First-principles data

RPBE + transition-state theory with r2SCAN vibrations gives the Ir adatom on the Si-terminated IrSi(011) surface (MnP structure) (unreconstructed, termination with the lowest surface energy) (remark: the same calculation in r2SCAN missed its lab check on pure metals' adatoms; the perfect crystal would probably distort at 0 K; the crystal distorts easily, so it may depend on the cell; may not be converged with the cell's size) a log10 of the surface mass-transport diffusivity δD (cm³/s) at 100 °C across [100], stoichiometric crystal of -41.3, a log10 of the surface mass-transport diffusivity δD (cm³/s) at 300 °C across [100], stoichiometric crystal of -30.5 and a log10 of the surface mass-transport diffusivity δD (cm³/s) at 400 °C across [100], stoichiometric crystal of -27.5.